formula & symmetry & system & method & remark & isotropic ¹¹B hyperfine coupling a [MHz] & axial ¹¹B hyperfine coupling b (A∥ = a + 2b) [MHz] \\
\hline
h-BN & P63/mmc & O on N's site next to interstitial H, at the measured lattice, charge +1, spin 1/2, about Cs symmetry, nucleus: B with 3 N at 1.44 to 1.46 Å, 2.98 Å from the atom with the most spin, mean of 2 alike & r2SCAN on HSE06 geometries & in a test radical the isotropic part was over 25% off the all-electron value & -5.38 & 0.86 \\